Simulation summary

## gaseous InMe(OMe)2, name: dimethoxo(methyl)indium
ωB97M-V without VV10//ωB97X-D3(BJ) results
remark: not checked against measurements
electronic contribution to the mean static polarizability: 12.3 Å³

## bare Cu(111), reaction [C2H3O2]* + MoCl5 → Cl* + [C2H3O2]MoCl4* at a full inhibitor layer of acetic acid (bound by AcOH → C2H3O2* + ½ H2; 6.7 per nm²), less one molecule per cell,, 1.48 nm² cell, gas at 10 Pa
transition-state theory on rev-vdW-DF2//r2SCAN+rVV10 results
remark: not checked against measurements; from a constrained structure, not a true saddle; the adsorbed precursor is ionized, so this holds only at about one per cell; the product can fall back, so it assumes a further step that takes 1 s; the rate leaves out the wait in a deeper state, so may be far too fast; the top may be a constrained point on the way into the layer; with estimated vibrations
log10 of the net rate per site in s⁻¹ at 250 °C, ignoring competing reactions: -0.9
log10 of the net rate per site in s⁻¹ at 400 °C, ignoring competing reactions: -3.7
log10 of the net rate per site in s⁻¹ at 550 °C, ignoring competing reactions: -5.5